First-principles data

With r²SCAN, we obtain for ScNiSb2 (P4/nmm) a 5p orbital population per Sb atom (occupied states) of 3.6 and a band center ε_5p − EF of occupied Sb states of -3.63 eV.
With r2SCAN+rVV10, we obtain for monoclinic C4H10INO (P2_1/c, monoclinic) a 2p orbital population per N atom (occupied states) of 3.3, a VBM-referenced center of mass of the occupied N 2p partial DOS of -7.82 eV, a 5p orbital population per I atom (occupied states) of 5.7 and a VBM-referenced center of mass of the occupied I 5p partial DOS of -0.45 eV.
Calculations on tetragonal La2Ni3ZnAs4 (P-4m2, tetragonal) with r²SCAN yield a 5d orbital population per La atom (occupied states) of 2.3, a 4f orbital population per La atom (occupied states) of 0.2, a band center ε_4f − EF of occupied La states of -1.98 eV, a 3d orbital population per Ni atom (occupied states) of 8.9, a band center ε_3d − EF of occupied Ni states of -2.13 eV and a 3d orbital population per Zn atom (occupied states) of 9.9.
Calculations on NaCeTi2O6 (Pmn21) with r2SCAN+U yield a 5d orbital population per Ce atom (occupied states) of 1.2, a VBM-referenced center of mass of the occupied Ce 5d partial DOS of -4.84 eV, a 4f orbital population per Ce atom (occupied states) of 1.2, a VBM-referenced center of mass of the occupied Ce 4f partial DOS of -0.41 eV, a 3d orbital population per Ti atom (occupied states) of 1.9 and a VBM-referenced center of mass of the occupied Ti 3d partial DOS of -5.16 eV.
With r²SCAN, we obtain for La5Cu2Ga3Al15 (I4mm) a 5d orbital population per La atom (occupied states) of 2.3, a band center ε_5d − EF of occupied La states of -2.41 eV, a 4f orbital population per La atom (occupied states) of 0.2, a band center ε_4f − EF of occupied La states of -1.55 eV, a 3d orbital population per Cu atom (occupied states) of 9.7 and a band center ε_3d − EF of occupied Cu states of -3.72 eV.
With r²SCAN, we obtain for monoclinic V4Mo2Ga3C3 (C2/c, monoclinic) a 4p orbital population per Ga atom (occupied states) of 2.2, a band center ε_4p − EF of occupied Ga states of -3.62 eV, a 2p orbital population per C atom (occupied states) of 3.2 and a band center ε_2p − EF of occupied C states of -5.12 eV.
With r2SCAN+rVV10, we obtain for orthorhombic La2ZnP (Cmcm, orthorhombic) a 3p orbital population per P atom (occupied states) of 3.8 and a band center ε_3p − EF of occupied P states of -2.35 eV.
Calculations on Ba6Sb2I3Br (C2/m) with r2SCAN+rVV10 yield a 5p orbital population per I atom (occupied states) of 5.7, a band center ε_5p − EF of occupied I states of -5.45 eV, a 4p orbital population per Br atom (occupied states) of 5.7 and a band center ε_4p − EF of occupied Br states of -6.31 eV.